Simulation summary

Cd2ZnS2Se (I-4m2), (100) surface, 6.1 Å film | PBE+D3 (remark: doubtful: it includes the strain energy of another functional's geometry) | surface energy σ: 0.6 J/m²
sapphire (aluminum(III) oxide), (0001) surface plane, 6.6 Å thick | r²SCAN (remark: doubtful: it includes the strain energy of another functional's geometry) | surface energy σ: 1.7 J/m² [experimental value: Al2O3 (R-3c): mean surface energy 1 J/m² (from equilibrium with liquid nickel, sessile drop)]
InGaS3(10-10) (R32, rhombohedral), 7.4 Å thick | PBE+D4 (remark: doubtful: it includes the strain energy of another functional's geometry) | surface energy σ: 0.3 J/m²
NiIrSi2(100) (Pmn21, orthorhombic), 6.9 Å thick | vdW-DF-cx (remark: doubtful: it includes the strain energy of another functional's geometry) | surface energy σ: 2.4 J/m²
low cristobalite (silicon(IV) oxide), (001) surface plane, 12.4 Å thick | PBEsol (remark: doubtful: it includes the strain energy of another functional's geometry) | surface energy σ: 2.0 J/m² [experimental value: SiO2 (amorphous): mean surface energy 0.259 J/m² (296 K, surface in air, HF solution calorimetry)]
wurtzite magnesium telluride(10-10), 15.8 Å thick | SCAN (remark: doubtful: it includes the strain energy of another functional's geometry) | surface energy σ: 0.4 J/m²
calcium subnitride (Ca2N) (R-3m, rhombohedral), (11-20) surface plane, 7.1 Å thick | LDA (remark: doubtful: it includes the strain energy of another functional's geometry) | surface energy σ: 0.9 J/m²
TiC (P63/mmc), (10-10) surface, 12.4 Å film | PBEsol | surface energy σ: 2.0 J/m² [experimental value: TiC (Fm-3m): mean surface energy 1.19 J/m² (polycrystal)]
Hf3C2N(001) (Immm, orthorhombic), 9.7 Å thick | PBEsol | surface energy σ: 4.3 J/m²
aluminium monoxycarbide (Al2CO) (P-6m2, hexagonal), (11-20) surface plane, 5.1 Å thick | PBE (remark: doubtful: it includes the strain energy of another functional's geometry) | surface energy σ: 1.2 J/m²
cubic strontium difluoride(110) (Fm-3m, cubic), 10.2 Å thick | PBEsol | surface energy σ: 0.6 J/m² [experimental value: SrF2 (fluorite, Fm-3m): surface energy 0.42 J/m² (controlled cleavage)]
ordered Cs0.5K0.5F(110) (P4/mmm, tetragonal), 11.4 Å thick | PET-MAD-S 1.6+D3(BJ) (machine-learned potential) | surface energy σ: 0.2 J/m²
Au2In3Sn(10-11) (R-3m, rhombohedral), 12.0 Å thick | SevenNet-l3i5 (machine-learned potential) | surface energy σ: 0.4 J/m²
ordered Sn0.5Ge0.5N(010) (Ima2, orthorhombic), 11.5 Å thick | PET-OMAD-S (machine-learned potential) | surface energy σ: 1.1 J/m²
LiHg3(0001) (P63/mmc, hexagonal), 7.1 Å thick | SevenNet-l3i5 (machine-learned potential) | surface energy σ: 0.2 J/m²
ordered In0.2Ga0.4Al0.4Sb(11-20) (R3m, rhombohedral), 6.7 Å thick | PBE+D3 (remark: doubtful: it includes the strain energy of another functional's geometry) | surface energy σ: 0.7 J/m²
Ta2Co(101) (I4/mcm, tetragonal), 9.7 Å thick | revPBE (remark: doubtful: it includes the strain energy of another functional's geometry) | surface energy σ: 2.9 J/m²
SrAgCoAs2(100) (P4/nmm, tetragonal), 6.5 Å thick | vdW-DF-C09 (remark: doubtful: it includes the strain energy of another functional's geometry) | surface energy σ: 1.3 J/m²
Co2NiSi6(10-10) (P-3m1, trigonal), 13.1 Å thick | PBEsol | surface energy σ: 2.1 J/m²
rock-salt lithium hydride(110), 9.9 Å thick | PBEsol | surface energy σ: 0.8 J/m²
tetragonal yttrium(III) phosphate(110), 9.7 Å thick | r²SCAN | surface energy σ: 1.1 J/m²
InBP2(11-20) (P3m1, trigonal), 7.3 Å thick | PBE | surface energy σ: 0.0 J/m²
YSc4N5(110) (I4/mmm, tetragonal), 9.1 Å thick | PW91 (remark: doubtful: it includes the strain energy of another functional's geometry) | surface energy σ: 1.0 J/m²
Si4C (I-4m2), (100) surface, 5.3 Å film | PET-OMat-S (machine-learned potential) (remark: doubtful: the cells may differ in a second way, such as a distortion that only some of them made, so their differences needn't come from the stated change) | surface energy σ: 1.3 J/m²